DFT results

With r2SCAN, we obtain for tetragonal Sr$_{2}$Ni$_{4}$SbAs$_{3}$ [P-4m2] a permittivity at 633 nm (ε1) of -3.1 and a permittivity at 633 nm (ε2) of 8.7.